Computed values

ZrC (space group #225), Os diffusion via vacancies, on the Zr sublattice, in a pair with one Zr vacancy | r2SCAN | net Bader charge of the Os atom in the transition state 0.47 e | m_Os at the TS 0 μB | relaxation volume ΔV_rel at the transition state 4.9 Å3 | closest Os-C contact in the saddle-point configuration 1.90 Å
AlSc (space group #221), substitutional Os impurity at the Al site | r2SCAN | Bader charge on Os -2.72 e | Os magnetic moment 0 μB | defect relaxation volume -7.3 Å3 | nearest Os–Sc separation 2.85 Å | nearest Os–Al separation 3.36 Å